DFT results

YFeB<sub>2</sub> [Pnma, #62] | DFT (r2SCAN) | bulk modulus B<sub>0</sub> 134 GPa
Ta6SnC5 [P63/mmc] | DFT (r2SCAN) | mass density 13.91 g cm⁻³ | E<sub>coh</sub> per atom 8.01 eV per atom | density of states at the Fermi level 0.386 per eV per atom
Co<sub>7</sub>GeSi<sub>17</sub> [P2<sub>1</sub>/m, #11] | DFT (r2SCAN) | formation energy -0.30 eV per atom
CsAg<sub>2</sub>AsSe<sub>3</sub>S [Ama2, #40] | DFT (r2SCAN) | average volume per atom 32.5 A^3/atom
elpasolite Rb<sub>2</sub>NaCrF<sub>6</sub> | r2SCAN+U (remark: the magnetic order is undecided) | energy advantage of parallel spin alignment over the best alternative arrangement 0.0 meV per magnetic atom
LaY<sub>2</sub>N<sub>3</sub> [P4/nmm, #129] | DFT (r2SCAN) | area-averaged γ of the equilibrium crystal shape (ECS) 0.55 J m-2 | proportion of the equilibrium particle surface occupied by the dominant facet type 52 % | flatness of the crystal's equilibrium form 2.34 | elongation of the equilibrium crystal shape 1 | equilibrium crystal shape (ECS) sphericity Ψ 0.76 | formation energy of a 5 nm nanoparticle -1.682 eV per atom
Cd<sub>2</sub>NbSbO<sub>7</sub> [Imma, #74] | DFT (r2SCAN) | mass density 6.58 g cm⁻³ | ΔE vs. competing phases 20 meV atom⁻¹ | E<sub>coh</sub> per atom 4.73 eV per atom
Hg3TeSe2 [Cc] | r2SCAN+rVV10 | shear modulus G 13 GPa | Young's modulus 35 GPa
Al<sub>3</sub>H<sub>4</sub>F<sub>5</sub> [C2/c, #15], (100)-oriented surface | DFT (r2SCAN) | γ<sub>surf</sub> 0.72 J m-2
AcIrSe<sub>3</sub> [Pnma, #62] | DFT (r2SCAN) | net spin moment 0.00 Bohr magnetons per atom
Hf<sub>8</sub>Zr<sub>8</sub>C<sub>12</sub>F<sub>9</sub> [P-3m1, #164], (10-10)-oriented surface, slab: large | learned potential, on a structure that it relaxed and DFT didn't | CO adsorption energy from a machine learning potential (structure relaxed with that potential, not DFT) -3.43 eV
K<sub>2</sub>SbOF<sub>5</sub> [P3<sub>1</sub>, #144] | r2SCAN+rVV10 | shear modulus G 16 GPa | Young's modulus 41 GPa
RaBa3O4 [Pm-3m], (100) surface | DFT (LDA) | γ<sub>surf</sub> 0.40 J m-2
Ti<sub>9</sub>In<sub>3</sub>O<sub>2</sub> [C2/m, #12] | DFT (r2SCAN) | average volume per atom 15.7 A^3/atom
KInGe<sub>4</sub>Se<sub>8</sub>S<sub>2</sub> [I-4, #82] | r2SCAN+rVV10 | net spin moment 0.00 Bohr magnetons per atom
RbHf2Zr2N5 [R-3m] | r2SCAN+rVV10 | shear modulus G 104 GPa | Young's modulus 262 GPa
Be<sub>15</sub>PtSe<sub>16</sub> [C2/m, #12], (201)-oriented surface | DFT (r2SCAN) (remark: perhaps lowered by a distortion) | γ<sub>surf</sub> 0.10 J m-2
NiPt3 [P-3m1] | DFT (r2SCAN) | formation energy -0.09 eV per atom
Be<sub>2</sub>Si<sub>3</sub>CN<sub>4</sub> [P2<sub>1</sub>, #4] | hybrid DFT (HSE06) | average volume per atom 8.7 A^3/atom
MgNi<sub>2</sub>Sn [Fm-3m, #225] | DFT (r2SCAN) | mass density 7.58 g cm⁻³ | ΔE vs. competing phases 14 meV atom⁻¹ | E<sub>coh</sub> per atom 3.80 eV per atom | density of states at the Fermi level 0.48 per eV per atom
LaZnAsTe [P3m1, #156], neutral tellurium vacancy | r2SCAN+rVV10 | total magnetic moment difference (cell with one vacancy minus perfect cell) 0.00 Bohr magnetons
BaPd2Bi2 [P21/m] | r2SCAN+rVV10 | average volume per atom 26.0 A^3/atom
bixbyite indium sesquioxide [Ia-3, #206], without spin polarization | DFT (r2SCAN) | formation energy -1.85 eV per atom [measured: In2O3 (bixbyite, Ia-3): formation enthalpy = -926 kJ/mol, or -1.92 eV/atom]
TlBa<sub>2</sub>InO<sub>5</sub> [Ima2, #46] | DFT (r2SCAN) | net spin moment 0.00 Bohr magnetons per atom